Computed values

| Crystal | Symmetry | System | Method | Remark | Result |
|---|---|---|---|---|---|
| gallium antimonide | - | - | PBEsol | - | highest zone-centre vibration of the computed cell 219.9 cm⁻¹ |
| calcite-type iron borate | - | Zn-on-Fe substitution, 1 in 8 | HSE06 | - | computed widest gap near the Fermi level 2.942 eV; computed gap between filled and empty levels 0.000 eV; net spin moment of the cell 4 μB; largest spin moment on one atom 4.255 μB |
| rock-salt vanadium carbide | - | - | PW91 | - | density of states within about 0.4 eV of the Fermi level 0.573 states/eV per atom |
| HgZn3Se2Te2 | No. 25 | neutral vacancy on the Te sublattice (next to 2 Hg and 2 Zn), 32-atom cell | PBE+D3 | - | computed widest gap near the Fermi level 1.022 eV; computed gap between filled and empty levels 1.022 eV |
| MoNi | No. 123 | W-on-Mo substitution, under +1.6% of biaxial strain in the (001) plane, 25% W | PBEsol | - | density of states within about 0.4 eV of the Fermi level 0.985 states/eV per atom |
| strontium nitride chloride | No. 166 | neutral vacancy on the Cl sublattice, under +1% of biaxial strain in the (0001) plane, 28-atom cell | PBEsol | - | mean outward shift of the defect site's first shell of neighbours -0.005 Å; largest shift of a host atom 0.010 Å |
| CoC2N2S2 | No. 12 | 2D sheet, 2 layers | r2SCAN+rVV10 | - | electron affinity 4.99 eV |
| GeSb2Se2Te2 | R3m | - | optB86b-vdW | doubtful: the gap is so narrow that the bands may be crossed or inverted | computed smallest direct gap 0.091 eV |
| BiSb3Se2Te4 | No. 6 | - | SevenNet-l3i5+D3(BJ) (machine-learned potential) | - | lowest optical phonon at the zone centre (negative if imaginary) 39.73 cm⁻¹ |
| InAlAs2 | No. 160 | neutral vacancy on the Al sublattice (site 1 of 2), 32-atom cell | PBEsol | - | mean outward shift of the defect site's first shell of neighbours -0.258 Å; largest shift of a host atom 0.768 Å |
| GeSi5 | P3m1 | neutral Si vacancy (site 4 of 10), 48-atom cell | PBE0@PBE | - | computed widest gap near the Fermi level 1.607 eV; computed gap between filled and empty levels 1.607 eV |
| Hg2Zn2Se2TeS | R3m | - | WC | doubtful: it includes the strain energy of another functional's geometry | energy of mixing from HgZnSeTe and HgZnSeS in the R3m structure 18.14 meV/atom |
| hcp Al | P63/mmc | (10-10) surface, 12.3 Å film | r²SCAN | doubtful | density of states within about 0.2 eV of the Fermi level 0.402 states/eV per atom |
| HfTiNbN3 | No. 44 | neutral vacancy on the Hf sublattice, 30-atom cell, from the pure elements | PBEsol | doubtful | defect formation energy 2.71 eV |
| GaAlN2 | No. 156 | (11-20) slab, 9.5 Å film | LDA | - | electron affinity 3.92 eV |
| Bi2Sb2SeSTe4 | Cm | - | MACE-MPA-0+D3(BJ) (machine-learned potential) | - | volume 30.2 Å³ per atom |
| NbSi3C4 | No. 156 | N-on-C substitution (site 2 of 4), 1 in 16 | PET-OMAD-S (machine-learned potential) | - | substitution energy -2.25 eV |
| TiMoN | No. 109 | - | vdW-DF-C09 | - | density of states within about 0.2 eV of the Fermi level 0.818 states/eV per atom |
| MgZnSSe | No. 156 | (11-20) slab, 10.1 Å film | LDA | - | electron affinity 3.90 eV |
| RbSrCO3F | P-6m2 | (11-20) surface, 5.3 Å film | r²SCAN | - | ionization potential 5.39 eV |
| CuAu-ordered InGaSb2 | No. 115 | - | PET-MAD-S 1.6+D3(BJ) (machine-learned potential) | - | volume 31.4 Å³ per atom |
| Ti2NCl | No. 187 | O-on-N substitution, 1 in 9 | PBE | - | density of states within about 0.4 eV of the Fermi level 0.589 states/eV per atom |
| WTa | Cmmm | (100) surface, 12.8 Å film | PBE | - | density of states within about 0.2 eV of the Fermi level 0.983 states/eV per atom |
| Sn2Pb3Si3 | P3m1 | - | PBE | doubtful | density of states within about 0.2 eV of the Fermi level 0.330 states/eV per atom |